First-principles data

monoclinic hafnia, tin incorporated on the hafnium sublattice paired with sulfur incorporated on the oxygen sublattice, q = 0, 3-fold coordinated O site, host O–Hf bond lengths 2.04–2.14 Å; r²SCAN; O Bader charge (one atom, 2.2 Å from the defect center): -1.30 e; O Bader charge (one atom, 2.3 Å from the defect center): -1.35 e; O Bader charge (one atom, 2.4 Å from the defect center): -1.30 e; O Bader charge (one atom, 2.5 Å from the defect center): -1.32 e; O Bader charge (one atom, 2.8 Å from the defect center): -1.34 e; Hf Bader charge (one atom, 3.1 Å from the defect center): 2.58 e